Calculated properties

When the (010) surface of SnGeO4 [P21/c] (5.0 Å film) is calculated with GGA-PBE, the surface energy is 1.03 J/m².